First-principles data

Hg2Mg3ZnS6 [Cm] was studied in DFT-LDA, where its conduction-band effective mass equals 0.12 m_e.